DFT results

LDA predicts that a neutral O-site vacancy (V_{O}) (4-fold site) in LiGaSiO4 (space group C2/m, monoclinic) (vs. pure elements, 28 atoms/cell) (remark: doubtful: it includes the strain energy of another functional's geometry) has a defect formation energy of 5.8 eV.
PW91 predicts that CaZn2AsSb (space group P3m1, trigonal) (remark: doubtful: it includes the strain energy of another functional's geometry) has an energy of formation of -0.5 eV/atom.
GGA-PBEsol gives a (11-20)-oriented surface of In3GaN3As (space group P3m1, trigonal) (8.9 Å thick) a mean distance to the nearest neighbour of 2.128 Å, a distance between the film's outermost nuclei of 8.700 Å and a shortest distance between two atoms of 1.889 Å.
r²SCAN predicts that Mo at the Ti position (Mo_{Ti}) in ordered Zr0.5Ti0.5N (space group R-3m, rhombohedral) (substituted fraction x = 1/7) has a density of states within about 0.4 eV of the Fermi level of 0.401 states/eV per atom.
GGA-PBE gives the (0001) surface of Mg3Sn (space group P63/mmc) (15.6 Å film) a calculated band gap of 0.0 eV.
GGA-PBE predicts that the Fe-Pt-Ni compound Fe2PtNi (space group C2/m, monoclinic) has a volume of 13 Å³/atom.
r²SCAN predicts that a 2D sheet of hexagonal GaTe (1-layer) has an ionization energy of 5.5 eV. Measurements on GaTe (C2/m) find an ionisation energy of 4.95 eV.
GGA-PBE predicts that Mg substituting for Ag (6-fold site) in Ag2PbO2 (space group C2/c) (25% Mg) has a lattice constant a of 9.697 Å, a lattice constant b of 9.449 Å, a lattice constant c of 6.948 Å, a mean distance from the doped site to its 2 nearest neighbours of 2.036 Å and a change in volume per atom of 2.107 %.
PET-OMat-S (machine-learned potential) gives a (001)-oriented surface of Mn-Fe-Co-Ni compound MnFe2CoNi2 (space group P2/m, monoclinic) (18.3 Å thick) a surface energy of 1.9 J/m2.
GGA-PBE predicts that a (10-11)-oriented surface of Rb2CO3 (space group P6_3/mcm, hexagonal) (4.1 Å thick) has an electron affinity of 0.8 eV.
MACE-MPA-0 (machine-learned potential) predicts that a neutral Si vacancy in GeSiO4 (space group P-421m) (24-atom cell, from the pure elements) has a defect formation energy of 13.6 eV.
HSEsol gives a neutral B-on-As antisite (site 1 of 3) in AlBAs2 (space group I212121) (32-atom cell) (remark: doubtful: the k-mesh, or the interpolation on it, may be too coarse) a calculated widest gap near the Fermi level of 0.453 eV, a net spin moment of the cell of 0.245 μB and a largest spin moment on one atom of 0.039 μB.
GGA-PBE predicts that Bi substituting for V in V2H (space group C2/m) (1 in 24) has a density of states within about 0.4 eV of the Fermi level of 0.641 states/eV per atom.
LDA predicts that P at the Si position (P_{Si}) in ordered Ge0.875Si0.125 (space group R3m, rhombohedral) (substituted fraction x = 1/4) has a calculated gap between filled and empty levels of 0.000 eV.
MACE-MPA-0 (machine-learned potential) predicts that In2AlGaAs3Sb (space group Pm, monoclinic) has a volume of 28 Å³/atom.
GGA-PBEsol predicts that Sn substituting for In in Pt8In2As (space group P4/mmm) (1 in 8) has a density of states within about 0.4 eV of the Fermi level of 0.433 states/eV per atom.